formula  symmetry  functional  remark  ΔEf [eV/atom]
Ti2AlN  R-3m, No. 166  BLYP  -  -1.09
RbCuC2  P4_2/mmc, No. 131  MS1  -  0.27
Ti2Ru3PtAl2  I-4m2, No. 119  PET-MAD-S 1.6 (machine-learned potential)  -  -0.97
BAl3P3Sb  Pmm2, No. 25  HSE06  doubtful: it includes the strain energy of another functional's geometry  -0.25
Cs2SrCaH6  Fm-3m, No. 225  HSE06  -  -0.42
La2Au4ZnCd3  C222, No. 21  r2SCAN+D3(BJ)-ATM  -  -0.59
LuGeTe3  P-31m, No. 162  HSE06+D3(BJ)  -  -0.83
TiNbAl4  F-43m, No. 216  PET-MAD-S 1.6 (machine-learned potential)  -  -0.39